amorphous SiO2 with 4.1 OH groups/nm², N atom (in C9H24HfN3; bonded to 2 C and Hf; one of 2 alike) of the adsorbed product of the step O-H* + Hf(NEtMe)4 → O-Hf(NEtMe)3* + HNEtMe, surface coverage 0.69 nm⁻² / HSE06 ΔSCF on r2SCAN+rVV10 geometries (remark: not checked against measurements; one small patch, and a learned potential made the glass; the surface is metastable, as it has a lower form; the product may have lower forms) / N 1s BE shift with respect to N attached to 2 C and one Hf in gas-phase tetrakis(ethylmethylamino)hafnium 0.51 eV
beta-Si3N4, As_Si defect, charge -1, atom: N with 2 Si at 1.72 Å and 1 As at 1.90 Å, 1.8 Å from the defect / r2SCAN ΔSCF (remark: such values missed their lab check) / ΔEB(N 1s) relative to the same site in the perfect lattice -0.80 eV / N 1s core-level binding energy shift relative to the average over N sites in the perfect crystal -0.70 eV / initial-state contribution to the N 1s core-level shift relative to the same site in the perfect crystal -0.38 eV / final-state contribution to the N 1s core-level shift relative to the same site in the perfect crystal -0.42 eV
wurtzite AlN (P63mc), As on Al's site, charge -2, atom: N with 3 Al at 1.84 to 1.88 Å and 1 As at 2.02 Å, 2.0 Å from the defect / HSE06 ΔSCF on r2SCAN geometries (remark: such values missed their lab check) / N 1s binding energy shift with respect to the pristine bulk -1.22 eV
O-terminated TiN(111) (1 ML of O on the sites of the next N layer, with H on one third of the O atoms), N atom (bonded to 2 H and 2 C) of intact adsorbed HNMe2, surface coverage 1.08 nm⁻² / r2SCAN ΔSCF on r2SCAN+rVV10 geometries (remark: not checked against measurements; an idealized termination; at best metastable, as a reacted form is lower; the hole is probably overscreened in this small cell) / core-level N 1s binding-energy shift (relative to N bonded to H and 2 C in gaseous HNMe2, after adding the adsorbate-free surface's work function) 0.39 eV / final-state (screening) part of the N 1s shift (relative to N bonded to H and 2 C in gaseous HNMe2, after adding the adsorbate-free surface's work function) -2.00 eV
adsorbate-free Rh(111), N atom (bonded to 2 H and C, and to Rh of the surface) of intact adsorbed aniline, surface coverage 1.01 nm⁻² / RPBE ΔSCF on r2SCAN+rVV10 geometries (remark: not checked against measurements) / core-level N 1s binding-energy shift (relative to N bonded to 2 H and C in gaseous aniline, after adding the adsorbate-free surface's work function) 0.03 eV
hydroxylated m-ZrO2(-111) slab with 4.5 bridge-bonded OH per nm² of surface, N atom (bonded to 2 C and Si, and to Zr of the surface; one of 2 alike) of intact adsorbed SiMe2(NMe2)2, surface coverage 0.75 nm⁻² / PBEsol ΔSCF on r2SCAN+rVV10 geometries (remark: not checked against measurements; a bond of the surface opens) / ΔBE(N 1s) relative to N bonded to 2 C and 1 Si in Me2Si(NMe2)2(g) 0.18 eV
amorphous InGaZnO4 with 6.9 OH groups/nm², N atom (in C11H24N3Zr; bonded to 2 C and Zr, and to Ga of the surface) of reacted ZrCp(NMe2)3 (turned into C11H24N3Zr (with H from the slab, on Ga and O)), surface coverage 0.86 nm⁻² / PBEsol ΔSCF on r2SCAN+rVV10 geometries (remark: not checked against measurements; one small patch, and a learned potential made the glass; the surface is metastable, as it has a lower form; other products may be lower) / XPS chemical shift of N 1s relative to nitrogen bonded to 2 C and Zr in gaseous cyclopentadienyl tris(dimethylamino)zirconium 0.67 eV
(2×1)-reconstructed Si(100) surface with each dimer atom capped by one H, N atom (in C6H18N3Ti; bonded to 2 C and Ti; one of 3 alike) of the adsorbed product of the step Si-H* + Ti(NMe2)4 → Si-Ti(NMe2)3* + HNMe2, surface coverage 0.85 nm⁻² / PBEsol ΔSCF on r2SCAN+rVV10 geometries (remark: not checked against measurements; the product may have lower forms) / N 1s photoemission binding-energy shift ΔEb from the N site bonded to 2 C and Ti in an isolated TDMAT molecule 0.13 eV
adsorbate-free Ru(0001), N atom (bonded to 2 C and Si) of intact adsorbed SiH3(NiPr2), surface coverage 0.99 nm⁻² / PBEsol ΔSCF on r2SCAN+rVV10 geometries (remark: not checked against measurements; at best metastable, as a reacted form is lower) / ΔBE(N 1s) vs. N bonded to 2 C and Si in SiH3(NiPr2)(g) (adsorbate-free surface work function added) -0.37 eV
pristine (0001) facet of α-phase Al2O3, N atom (in C2H6N; bonded to 2 C, and to Al of the surface) of the adsorbed product of the step SiMe3(NMe2) → SiMe3* + NMe2*, surface coverage 0.73 nm⁻² / r2SCAN ΔSCF on r2SCAN+rVV10 geometries (remark: not checked against measurements; the product may have lower forms) / XPS chemical shift of N 1s with respect to N bonded to 2 C and one Si in gaseous (dimethylamino)trimethylsilane -2.39 eV / N 1s core-level shift in the initial-state approximation, referenced to N bonded to 2 C and Si in gaseous Me3SiNMe2 -1.54 eV / N 1s binding energy shift due to final-state screening (reference: nitrogen attached to 2 C and one Si in an isolated SiMe3(NMe2) molecule) -0.85 eV
O-covered Ir(111) (0.25 ML, fcc sites, 2×2), N atom (bonded to 2 C and Si) of intact adsorbed SiMe3(NMe2), surface coverage 0.98 nm⁻² / r2SCAN ΔSCF on r2SCAN+rVV10 geometries (remark: not checked against measurements; at best metastable, as a reacted form is lower) / N 1s core-level shift vs. N bound to 2 C and Si in gas-phase DMATMS after adding the work function of the adsorbate-free surface 0.07 eV / ΔBE_initial(N 1s) vs. N bonded to 2 C and Si in Me3SiNMe2(g), with Φ of the adsorbate-free surface added 2.67 eV / electronic relaxation component of the N 1s core-electron binding energy (CEBE) shift from N coordinated by 2 C and one Si in gas-phase N,N-dimethyltrimethylsilylamine, corrected by adding the adsorbate-free substrate's work function -2.60 eV
wurtzite GaN (P63mc), Sb on Ga's site, charge 0, atom: N with 3 Ga at 1.94 to 1.97 Å and 1 Sb at 2.09 Å, 2.1 Å from the defect / PBEsol ΔSCF on r2SCAN geometries (remark: such values missed their lab check) / N 1s binding energy shift with respect to the pristine bulk 0.05 eV
clean m-HfO2(-111), N atom (in C6H18HfN3; bonded to 2 C and Hf) of the adsorbed product of the step Hf(NMe2)4 → Hf(NMe2)3* + NMe2*, surface coverage 0.76 nm⁻² / PBEsol ΔSCF on r2SCAN+rVV10 geometries (remark: not checked against measurements; the product may have lower forms) / N 1s core-electron binding energy shift (ΔCEBE) relative to N coordinated by 2 C and one Hf in the free TDMAH molecule 0.02 eV
wurtzite ZnO (P63mc), In on Zn's site next to N on O's site, charge 0, atom: N with 3 Zn at 1.93 Å and 1 In at 2.04 Å, part of the defect / HSE06 ΔSCF on r2SCAN geometries (remark: such values missed their lab check) / ΔEB(N 1s) relative to N_O (q = -1) 1.02 eV
bare RuAl(110), N atom (in N2; bonded to N) of reacted N2O (split into N2 (on Ru) and O (on Al and Ru)), coverage 1.00 per nm² / RPBE ΔSCF on r2SCAN+rVV10 geometries (remark: not checked against measurements; other products may be lower) / core-level N 1s binding-energy shift (relative to N bonded to N and O in gaseous N2O, after adding the adsorbate-free surface's work function) -9.12 eV
Mo(110), with half a layer of O in threefold hollows (2×1), N atom (bonded to 2 H and C, and to Mo of the surface) of intact adsorbed BuNH2, coverage 0.89 per nm² / r2SCAN ΔSCF on r2SCAN+rVV10 geometries (remark: not checked against measurements) / core-level N 1s binding-energy shift (relative to N bonded to 2 H and C in gaseous BuNH2, after adding the adsorbate-free surface's work function) 0.22 eV / initial-state part of the N 1s shift (relative to N bonded to 2 H and C in gaseous BuNH2, after adding the adsorbate-free surface's work function) 3.02 eV / final-state (screening) part of the N 1s shift (relative to N bonded to 2 H and C in gaseous BuNH2, after adding the adsorbate-free surface's work function) -2.80 eV
SiO2 with an underlying Si3N4 layer, N atom (bonded to 3 Si at 1.70 to 1.71 Å; 2.3 Å into the amorphous Si3N4 from the interface) in a stack / r2SCAN ΔSCF on HSE06 geometries (remark: atoms' shifts narrowly missed their lab check; one small model of the interface) / nitrogen 1s binding energy minus its average over the interior of the amorphous Si3N4 layer 0.12 eV
pseudomorphic Al0.5Ga0.5N/GaN(0001), mean line of the regular N atoms inside the Al0.5Ga0.5N in a stack / HSE06 ΔSCF (remark: one small model of the interface; the alloy is an ordered stand-in; includes this model's interface dipole) / nitrogen 1s binding energy minus its average over the interior of the GaN -0.11 eV
bare CoSi2(111), ending in a Si-Co-Si trilayer, N atom (in C6H18N3Sn; bonded to 2 C and Sn, and to Si of the surface; one of 2 alike) of reacted Sn(NMe2)4 (split into C6H18N3Sn (on Co and Si) and C2H6N (on Si)), coverage 0.91 per nm² / PBEsol ΔSCF on r2SCAN+rVV10 geometries (remark: not checked against measurements; other products may be lower) / work-function-corrected N 1s binding energy shift (adsorbate-free surface Φ added) from N bonded to 2 C and Sn in tetrakis(dimethylamido)tin(IV) vapour 0.68 eV